DD-r²SCANH run on tin zinc oxide Sn3ZnO4 (Amm2, orthorhombic), cadmium on the zinc site (site 1 of 2), on 1 of 4 sublattice sites finished: calculated largest eigenvalue gap in the neighborhood of the Fermi level = 1.097 eV, calculated E_LUMO − E_HOMO = 1.097 eV
GGA-PBEsol run on Cd2ZnSSe2 (P3m1, trigonal), neutral hydrogen interstitial, 36 atoms/cell finished: calculated largest eigenvalue gap in the neighborhood of the Fermi level = 0.456 eV, calculated E_LUMO − E_HOMO = 0.000 eV
HISS run on AsSe2, neutral As vacancy in a sheet, 30-atom cell (remark: doubtful: the k-mesh, or the interpolation on it, may be too coarse) finished: calculated largest eigenvalue gap in the neighborhood of the Fermi level = 1.398 eV, net spin magnetisation per cell = 1 μ_B, largest atomic spin magnetic moment = 0.227 μ_B
MN12-SX run on GaAlAsSb (P1, triclinic), neutral antisite arsenic on the aluminum sublattice (site 1 of 3), 36 atoms/cell (remark: doubtful: the step to a band edge, which was taken from another method's bands, may not hold here) finished: calculated largest eigenvalue gap in the neighborhood of the Fermi level = 0.685 eV, calculated E_LUMO − E_HOMO = 0.685 eV